When the reaction OH* + BuPO3H2 → O2P(OH)Bu* + H2O (BuPO3H2 = butylphosphonic acid) on native oxide of tungsten, modeled as amorphous WO3 with 4.1 OH per nm² (A = 1.46 nm² per cell) is calculated with optB88-vdW//r2SCAN+rVV10 (remark: r2SCAN+rVV10 missed its lab check on barriers; from a constrained structure, not a true saddle; one patch of a glass that a learned potential made), the activation barrier from the adsorbed state is 1.08 eV and the apparent activation energy relative to the separated reactants is -0.66 eV. We ran ωB97X-D3(BJ) on gaseous POF3 (name: phosphoryl fluoride) and found that its d(P–O) is 1.439 Å, its distance from the phosphorus centre to a ligand fluorine atom is 1.536 Å, its F–P–F valence angle is 101 deg and its ∠F–P–O is 117 deg. We ran PBEsol ΔSCF on r2SCAN+rVV10 geometries on a C atom (in C4H4S; bonded to H and C, and to 3 Co of the surface) of reacted thiophene (rearranged) on bare (0001)-oriented cobalt surface (adsorbed at an areal density of 1.19/nm²) (remark: its lab check passed, but had no case like this; other products may be lower) and found that its carbon 1s electron binding energy below the Fermi level after calibration against a single experimental peak is 283.95 eV. When a Zn atom (bonded to 4 O; 3.93 Å from the defect) at an O vacancy (charge 0; the missing O was bonded to 1 Ga and 3 Zn; nearest metals Zn at 1.7 Å, Zn at 1.8 Å, Ga at 1.8 Å, Zn at 2.6 Å and In at 3.4 Å) in glassy InGaZnO4 is calculated with HSE06 on r2SCAN geometries (remark: such values missed their lab check; a learned potential made the glass), the zinc-67 quadrupolar coupling C_Q is 15.7 MHz.